Simulation summary

HSE12 gives BeZnSnPbAs4 (space group I-4) a computed band gap of 0.68 eV.